Calculated properties

According to LAK with a full core hole on r2SCAN geometries, an O atom (neighbours Ga at 1.87 Å (which has 4 O), Zn at 1.94 Å (4 O), Zn at 2.06 Å (4 O), Zn at 2.09 Å (4 O)) in amorphous indium gallium zinc oxide with an atomic ratio of In:Ga:Zn = 2:1:2 (defect-free, quenched sample 4, rearranged to a lower form, 1 eV broadening, energy scale calibrated to ZnO's measured peak) (remark: such values missed their lab check; a learned potential made the glass) has an O K-edge absorption threshold (taken at a cross-section of 0.25 Mb) of 532.61 eV, an O K-edge XAS centroid (528–548 eV) of 538.45 eV, a X-ray absorption peak energy E_p (O K edge, 1st of 3 peaks) of 535.2 eV, an O K-edge NEXAFS peak energy (2nd peak out of 3) of 536.7 eV and a position of the 3rd of 3 oxygen K-edge X-ray absorption peaks of 542.3 eV.

At the r2SCAN+rVV10 level, HNMe2 adsorbed on bare InP(110) (coverage 0.68 per nm², intact) shows a slab deformation energy of 0.13 eV, a molecular deformation energy on adsorption of 0.03 eV, an interaction energy of the deformed adsorbate and surface of -1.61 eV and a nonlocal dispersion contribution to the adsorption energy of -0.26 eV.

According to r2SCAN ΔSCF on r2SCAN+rVV10 geometries, a Cl atom (bonded to Al; one of 5 alike) of intact adsorbed Al2Cl6 on silanol-terminated SiO₂ (α-cristobalite, (101) face) with 4.9 single ≡Si–OH sites per nm² (coverage 0.61 per nm²) (remark: its lab check passed, but had no case like this; partly dissociated, with a bond stretched by over 18%; at best metastable, as a reacted form is lower) has an E_B(Cl 2p3/2) (adsorbate-free surface E_vac = 0, calibrated to one experimental line) of 205.22 eV.

At the rev-vdW-DF2 level, CH₃C(CH₃)NC(CH₃)N* on Al/Ni-terminated NiAl(110) shows a nearest surface Al distance from adsorbate N of 1.88 angstrom, a nearest surface Ni distance from adsorbate C of 2.10 angstrom, a nearest surface Ni distance from adsorbate N of 1.95 angstrom, a longest C–C bond in the adsorbed species of 1.51 angstrom and a largest C-N bond length inside the adsorbate of 1.43 angstrom.

At the scalar-relativistic r2SCAN level, the Li–W pair (neutral atoms, isolated) (lowest electronic state found, relative to the separate atoms) (remark: not checked against measurements; lacks spin-orbit coupling, which matters here) shows an interaction energy ΔE_int at 0.7 Å of 122.9 eV, an interaction energy ΔE_int at 0.8 Å of 75.82 eV, an interaction energy ΔE_int at 0.9 Å of 47.44 eV, an interaction energy ΔE_int at 1 Å of 29.98 eV, an interaction energy ΔE_int at 1.1 Å of 19.27 eV and an interaction energy ΔE_int at 1.2 Å of 12.75 eV.

At the RPBE//rev-vdW-DF2 level, atomic iodine adsorbed on Al₃Sc(111) exposing both Al and Sc atoms (remark: the same calculation in rev-vdW-DF2 missed its lab check on binding energies) shows a harmonic ΔG_ads at 200 °C, 10 Pa of -1.54 eV, a harmonic ΔG_ads at 300 °C, 10 Pa of -1.33 eV and a harmonic ΔG_ads at 400 °C, 10 Pa of -1.13 eV.

According to r2SCAN meta-GGA, a V_O–2F complex near the a-Al₂O₃/bixbyite In₂O₃(001) interface (0.1 Å into the amorphous Al2O3 from interface 1) (remark: one site in one model; a nearby site is lower; a lower state of another sort isn't counted; a lower structure may be missing; not checked against measurements) has a binding energy (positive if bound) relative to 2 separate atoms of interstitial F 5.2 Å into the amorphous Al2O3 (Fermi level at the VBM of bixbyite In2O3) of 1.90 eV, a binding energy (positive if bound) relative to 2 separate atoms of interstitial F 5.2 Å into the amorphous Al2O3 (Fermi level at mid-gap of bixbyite In2O3) of 1.90 eV and a binding energy (positive if bound) relative to 2 separate atoms of interstitial F 5.2 Å into the amorphous Al2O3 (Fermi level at the CBM of bixbyite In2O3) of 1.90 eV.

According to r2SCAN+rVV10, the reaction Si-O + H2O → Si-OH + H-O of one molecule with one Si-O bond in amorphous phase of Al₂SiO₅ (at one 1.6 Å bond picked as typical, with the attacked Si bonded to 4 O, and the leaving O to 2 Si at an angle of 137° to the bond) (remark: this method missed its lab check on reaction energies; a learned potential made the glass; other bonds change too; the search is unsure in glasses with a metal; the attacked bond doesn't fully break) has a reaction energy ΔE referenced to the isolated molecule and the bare glass, negative if favorable of 0.74 eV.

At the RPBE//rev-vdW-DF2 level, CH₂C(OH)CHCO/Ru(0001) (remark: the same calculation in rev-vdW-DF2 missed its lab check on binding energies) shows a harmonic ΔG_ads at 200 °C, 10 Pa of -0.21 eV, a harmonic ΔG_ads at 300 °C, 10 Pa of 0.11 eV and a harmonic ΔG_ads at 400 °C, 10 Pa of 0.43 eV.

According to rev-vdW-DF2 with spin-orbit coupling, a 4-layer stack of GaS in AbbA BccB AbbA BccB stacking (sites lettered from the bottom, anions in capitals) (remark: not checked against measurements) has a layer 1 character of the conduction-band minimum (bottom layer = 1) of 20 %, a layer 2 character of the conduction-band minimum (bottom layer = 1) of 31 %, a layer 3 character of the conduction-band minimum (bottom layer = 1) of 30 % and a layer 4 character of the conduction-band minimum (bottom layer = 1) of 18 %.

At the ωB97M-V//ωB97X-D3(BJ) level, the reaction GeCl₃(NC₄H₈)⁺(g) → GeCl₃⁺(g) + NC₄H₈(g) (ligand: pyrrolidino) (remark: not checked against measurements) shows a ΔE_diss(0 K) of 3.35 eV.

According to r2SCAN meta-GGA, interstitial H next to interstitial H in 2H-WSe2 in P63/mmc (2H polytype, at the measured lattice, charge 0, Ci but nearly C2h symmetry, atom: the other of the defect's two H, with 1 H as neighbours) has an Einstein wavenumber ν̃_E in the stiffest direction with the remaining atoms held fixed of 2972 cm-1, a second-highest vibrational wavenumber from the single-atom partial Hessian (all other atoms frozen) of 569 cm-1 and an Einstein wavenumber along the softest principal axis (all other atoms fixed) of 436 cm-1.